Calculated properties

intermediate in the aqueous cleavage of the Ge-H bond of GeH(GeH3)2-H (a cluster model of germanium) by NH3, 3 further explicit waters, etchant at 1 mol/L, direct path with no adduct; at this point: with the bond broken and a new group on the center | ωB97M-V/SMD//B3LYP-D4 | intrinsic atomic orbital partial charge on the central germanium atom 0.46 e | partial charge on the leaving hydrogen from intrinsic atomic orbital analysis -0.56 e | Ge-N WBO (newly formed bond) 0.69
third transition state in the aqueous cleavage of the Ge-Ge bond of Ge(SiH3)2(OH)-GeH3 (a cluster model of SiGe) by OH⁻, 3 further explicit waters, etchant at 1 mol/L, associative path; at this point: H transfer | ωB97M-V/SMD//B3LYP-D4 | intrinsic atomic orbital partial charge on the central germanium atom 0.83 e | partial charge on the leaving germanium from intrinsic atomic orbital analysis -0.05 e
the second intermediate in the aqueous cleavage of the Ge-H bond of Ge(GeH3)2(OH)-H (a cluster model of germanium) by OH⁻, 3 further explicit waters, etchant at 1 mol/L, associative path; at this point: with the bond broken and a new group on the center | ωB97M-V/SMD//B3LYP-D4 | intrinsic atomic orbital partial charge on the central germanium atom 0.89 e | partial charge on the leaving hydrogen from intrinsic atomic orbital analysis -0.62 e
second intermediate in the aqueous cleavage of the Ge-Ge bond of Ge(GeH3)(OH)2-GeH3 (a cluster model of germanium) by OH⁻, 3 further explicit waters, etchant at 1 mol/L, associative path; at this point: with the bond broken and a new group on the center | ωB97M-V/SMD//B3LYP-D4 | intrinsic atomic orbital partial charge on the central germanium atom 1.34 e | partial charge on the leaving germanium from intrinsic atomic orbital analysis -0.40 e
third transition state in the aqueous cleavage of the Ge-Si bond of Ge(SiH3)(OH)2-SiH3 (a cluster model of SiGe) by HF with H3O⁺, 3 further explicit waters, etchant at 1 mol/L, its parts already together, associative path; at this point: 2 H transfers | ωB97M-V/SMD//B3LYP-D4 | intrinsic atomic orbital partial charge on the central germanium atom 1.36 e | partial charge on the leaving silicon from intrinsic atomic orbital analysis -0.10 e
second intermediate in the aqueous oxidation of the Ge-Si bond of GeH2(SiH3)-SiH3 (a cluster model of SiGe) by H2O2 with NH3, 3 further explicit waters, etchant at 1 mol/L, its parts already together, multistep oxidation; at this point: with the bond broken and nothing in its place | ωB97M-V/SMD//B3LYP-D4 | intrinsic atomic orbital partial charge on the central germanium atom -0.41 e | partial charge on the leaving silicon from intrinsic atomic orbital analysis 1.01 e
second intermediate in the aqueous cleavage of the Ge-Si bond of Ge(OSiH3)3-SiH3 (a cluster model of SiGe under its native oxide) by OH⁻, 3 further explicit waters, etchant at 1 mol/L, associative path; at this point: with the bond broken and a new group on the center | ωB97M-V/SMD//B3LYP-D4 | intrinsic atomic orbital partial charge on the central germanium atom 1.77 e | partial charge on the leaving silicon from intrinsic atomic orbital analysis -0.24 e
intermediate in the aqueous cleavage of the Ge-Ge bond of GeH2(GeH3)-GeH3 (a cluster model of germanium) by water (helped by H3PO4), 3 further explicit waters, etchant at 1 mol/L, direct path with no adduct; at this point: with the bond broken and a new group on the center | ωB97M-V/SMD//B3LYP-D4 | intrinsic atomic orbital partial charge on the central germanium atom 0.66 e | partial charge on the leaving germanium from intrinsic atomic orbital analysis -0.28 e | Ge-O WBO (newly formed bond) 0.60
second intermediate in the aqueous cleavage of the Ge-H bond of GeH(GeH3)2-H (a cluster model of germanium) by water (helped by ethylenediamine), 3 further explicit waters, etchant at 1 mol/L, associative path; at this point: with the bond broken and a new group on the center | ωB97M-V/SMD//B3LYP-D4 | intrinsic atomic orbital partial charge on the central germanium atom 0.56 e | partial charge on the leaving hydrogen from intrinsic atomic orbital analysis -0.57 e | Ge-O WBO (newly formed bond) 0.74
second transition state in the aqueous cleavage of the Ge-Ge bond of GeH2(OH)-GeH3 (a cluster model of germanium) by water, 3 further explicit waters, in pure water, direct path with no adduct; at this point: H transfer | ωB97M-V/SMD//B3LYP-D4 | intrinsic atomic orbital partial charge on the central germanium atom 1.18 e | partial charge on the leaving germanium from intrinsic atomic orbital analysis -0.19 e
the third transition state in the aqueous cleavage of the Ge-Sn bond of Ge(OH)3-SnH3 (a cluster model of GeSn) by water, 3 further explicit waters, in pure water, associative path; at this point: H transfer | ωB97M-V/SMD//B3LYP-D4 | intrinsic atomic orbital partial charge on the central germanium atom 1.78 e | partial charge on the leaving tin from intrinsic atomic orbital analysis 0.11 e
second intermediate in the aqueous cleavage of the Ge-Ge bond of GeH2F-GeH3 (a cluster model of germanium) by HF2⁻, 3 further explicit waters, etchant at 1 mol/L, associative path; at this point: with the bond broken and a new group on the center | ωB97M-V/SMD//B3LYP-D4 | intrinsic atomic orbital partial charge on the central germanium atom 1.28 e | partial charge on the leaving germanium from intrinsic atomic orbital analysis -0.32 e